monoclinic SrFeTeO6 (C2) was studied in r²SCAN+U, where its formation energy equals -1.83 eV atom⁻¹.
Within HSE06, cubic KCu3TiSe4 (P-43m) is found to have a formation energy of -0.83 eV atom⁻¹.